Computed values

## Hf3Zr3GaBi2 in P-62m, +4.5% biaxial strain in the (11-20) plane, other dimensions held
DFT-r2SCAN results
mean density of states in a window of roughly ±0.2 eV centred on E$_F$: 0.295 states/eV per atom
average of the two in-plane principal stresses (tension taken as positive): 8.977 GPa